[PBEsol] ordered AlZrSe1.5S1.5 (space group #6), with the lattice vectors of Sc2Zr2Se3S3: density of states within about 0.2 eV of the Fermi level = 0.394 states/eV per atom, shear modulus (Hill average) = 27.62 GPa, Young's modulus (Hill average) = 61.20 GPa, Poisson's ratio (Hill average) = 0.108, longitudinal speed of sound in a polycrystal = 3.834 km/s, transverse speed of sound in a polycrystal = 2.542 km/s